Computed values

beta-Si3N4, B_i by DFT-HSE06 (remark: a lower state may be missing; a charge may not be stable; the carriers may be the host's own; this method missed its lab check) -> lowest stable charge state q -5 e
clean Cu(100), reaction AlMe3 → AlMe2* + Me* (dissociative adsorption), 1.01 nm² cell by r2SCAN+rVV10 (remark: the saddle may be that of another motion) -> ΔE_ZPE of the intrinsic activation barrier (adsorbed state → TS) -0.03 eV, zero-point energy correction to the transition-state energy relative to the separated reactants -0.01 eV